Simulation summary

formula & system & functional & remark & result \\
\hline
O₂(ads) → 2 O(ads) on Cp-covered Rh(111) (1.9 Cp nm⁻²) & 1.57 nm² cell & RPBE//rev-vdW-DF2 & not checked against measurements & reaction energy (each species adsorbed separately) -2.37 eV \\
Si & Ga_Si-Zn_Si complex, charge 0, spin 1/2, about Cs symmetry, nucleus: Zn with 3 Si at 2.32 to 2.40 Å, part of the defect, 2.39 Å from the atom with the most spin & HSE & probably depends on the cell's size; the isotropic part lacks core polarization & principal ⁶⁷Zn hyperfine value (smallest in size) -1.72 MHz; principal ⁶⁷Zn hyperfine value (middle in size) -27.1 MHz; principal ⁶⁷Zn hyperfine value (largest in size) -31.5 MHz \\
SiHOC(CH3)(CHC(CH3)(O)) adsorbed on Si-terminated MnP-type RhSi(011) (axes b < a < c) & - & rev-vdW-DF2 & this method missed its lab check & formation energy (against CH4(g), H2O(g), SiH4(g) and H2(g)) 2.08 eV \\
dissociative electron ionisation of an isolated ZrCl(OH)₃ molecule into Zr(OH)₃⁺, atomic chlorine and 2 outgoing electrons & - & r2SCAN-D4//ωB97X-D3(BJ) & not checked against measurements & thermochemical threshold energy at 0 K 11.48 eV \\